formula, symmetry, system, functional, result
MgCdZn2Te4, R3m, carriers: both, "HSE06 with spin-orbit coupling where it matters, at 300 K", electron density-of-states effective mass (HSE06) 0.13 m0; hole density-of-states effective mass (HSE06) 0.61 m0
layered LCO, #166, -, r²SCANh, magnetic moment per atom 0.00 μ_B/atom